CaF2 (P42/mnm) / HSE (remark: doubtful: it includes the strain energy of another functional's geometry) / energy relative to the fluorite structure 48.82 meV/atom
α-PbF$_{2}$ / HSE (remark: doubtful: it includes the strain energy of another functional's geometry) / energy relative to the fluorite structure 21.83 meV/atom
BaF$_{2}$ (P$\bar{6}$2m, No. 189) / GGA-PBEsol / energy relative to the fluorite structure 36.93 meV/atom
Ni2In-type SrF$_{2}$ / r²SCAN / energy relative to the fluorite structure 139.1 meV/atom